First-principles data

r2SCAN+rVV10 predicts that CuBe2GaTe4 (No. 31) has a magnetic moment of 0.00 μB per atom.
r2SCAN predicts that Hf16Ni31HgAl16 (No. 119) has a magnetic moment of 0.00 μB per atom.
r2SCAN predicts that Hf5As4 (I4/m) has a magnetic moment of 0.00 μB per atom.
r2SCAN+U predicts that LaV15F48 (No. 2) has a magnetic moment of 0.47 μB per atom.